Simulation summary

Task: estimate the LDA result for the (0001) facet of trigonal Ta₂CTe₂ [P3̄m1].
Answer: workfunction 4.5 eV

Task: estimate the r²SCAN result for the (001) facet of orthorhombic Mg₃Al₂Ge₃ [Pnma].
Answer: workfunction 3.8 eV

Task: estimate the r²SCAN result for the (101) facet of monoclinic La₂MgRu₂ [C2/c].
Answer: workfunction 3.2 eV

Q: What does r²SCAN give for the (331) surface of Co2MnAl [Fm-3m]?
A: The workfunction is 4.4 eV.

Task: estimate the r²SCAN result for the (001) surface of Ti2NbPd [P4/mmm].
Answer: workfunction 4.0 eV

Q: What does r²SCAN give for the (101̄4) facet of rhombohedral Sc₈Ti₉SnB₃₆ [R3̄m]?
A: The workfunction is 4.0 eV.

Q: What does r²SCAN give for the (111) facet of cubic Al₁₂Si [Im3̄]?
A: The workfunction is 4.2 eV.

Q: What does r²SCAN give for the (0001) facet of hexagonal Rh₂Zn₃Sn₂ [P6₃/mmc]?
A: The workfunction is 4.2 eV.

Q: What does r²SCAN give for the (101̄0) facet of D019 Fe₃Ga?
A: The workfunction is 4.6 eV.

Q: What does r²SCAN give for the (130) facet of orthorhombic ScTi₄N₆ [Cmcm]?
A: The workfunction is 3.2 eV.

Task: estimate the r²SCAN result for the (101̄2) facet of trigonal Sc₃Bi₂S [P3̄m1].
Answer: workfunction 3.7 eV

Q: What does r²SCAN give for the (30-31) surface of TmFe3Si2 [P6/mmm]?
A: The workfunction is 3.9 eV.

Task: estimate the r²SCAN result for the (112̄2) facet of ReB2-type manganese diboride.
Answer: workfunction 3.6 eV
Measurements on MnB2 (P6/mmm) find a work function of 4.14 eV (thermionic constant term, thermionic emission).

Task: estimate the r²SCAN result for the (001) facet of monoclinic Sr₂W₂N₅ [C2/m].
Answer: workfunction 2.0 eV

Task: estimate the r²SCAN result for the (205) facet of monoclinic Ti₁₀O₁₃ [C2/m].
Answer: workfunction 2.3 eV

Task: estimate the r²SCAN result for the (201) surface of Y2Si [Pnma].
Answer: workfunction 3.4 eV